Simulation summary

We ran v2-sregTM on KMg₄Sb₃ (P4/mmm) and found that its computed largest spacing between adjacent energy levels near the Fermi level is 0.863 eV and its computed E_gap (HOMO-LUMO) is 0.863 eV.
When a two-dimensional (2D) nanosheet of Sr₂ZnO₂I₂ (I4/mmm) (2 layers) is calculated with rVV10, the electron effective mass is 0.33 mₑ.
We ran PBEsol on the point defect Bi_S (site 1 of 4) in RbSbS₂ (P1̄) (1 in 16) and found that its total magnetic moment per cell is 1 μB and its maximum local spin moment is 0.323 μB.
We ran rev-vdW-DF2 on a two-dimensional (2D) nanosheet of PtPdTe₃S (P3m1) (1 layer) (remark: doubtful) and found that its vacuum work function is 4.4 eV.
We ran r2SCAN on Ba₂Zn₂Al (C2/m) and found that its cell volume per atom is 30 Å³ per atom.
When P substituting for C in TaMoCN (P-3m1) (1 in 8) is calculated with r2SCAN, the substitution energy E_sub is 0.2 eV.
When Ga₇P₂As₃Sb₂ (R3m) is calculated with BEEF-vdW (remark: doubtful: it includes the strain energy of another functional's geometry), the heat of formation is -0.3 eV per atom.
When the Ti₄CuBi₂ (101) surface (I4/mcm) (8.7 Å film) is calculated with HSE06, the vacuum work function is 3.8 eV.
We ran HISS on the TaRhP (001) surface (Pnma) (10.7 Å film) (remark: doubtful: it includes the strain energy of another functional's geometry) and found that its γ_surf is 2.5 J/m^2.
We ran AM05 on the point defect Ba_Sr (5-fold site) in Sr₅O₄ (I4/m) (1 in 20) (remark: doubtful: it includes the strain energy of another functional's geometry) and found that its substitution energy E_sub is 0.4 eV.
When the point defect Cuᵢ⁰ in PbCdBr₂I₂ (C2/m) (36-atom cell) is calculated with r2SCAN+D3(BJ), the largest displacement magnitude among host-lattice atoms is 0.424 angstrom.
We ran rSCAN on the point defect Va_Al⁰ (next to 8 Al, 3 Nb and 1 W) in NbWAl₆ (C2/m) (24-atom cell, from the pure elements) (remark: doubtful: it includes the strain energy of another functional's geometry) and found that its formation enthalpy is 1.4 eV.
When NiSeS (P2₁3) is calculated with r2SCAN+rVV10 (remark: doubtful: it includes the strain energy of another functional's geometry), the heat of formation is -0.3 eV per atom.
When the point defect Rh_Ir in Sr₂IrNi (R3m) (1 in 7) is calculated with HSE06, the D(E) averaged from about 0.4 eV below to about 0.4 eV above EF is 0.566 states/eV per atom.
When the YScPd₂Ga₂ (101̄0) surface (P3̄m1) (11.4 Å film) is calculated with PET-OMat-S (machine-learned potential), the γ_surf is 1.5 J/m^2.
When the (010) surface of CaLaCuTe3 (P21/m) (4.3 Å film) is calculated with PBEsol, the ionization energy is 5.2 eV.